crystal; symmetry; functional; E_above_hull [meV atom⁻¹]; crystal binding energy relative to isolated atoms [eV atom⁻¹]; density [g/cm³]; E_form (SOC) [eV atom⁻¹]
Ba2ThPoO6; #148; r2SCAN; 14; 5.71; 7.63; -2.717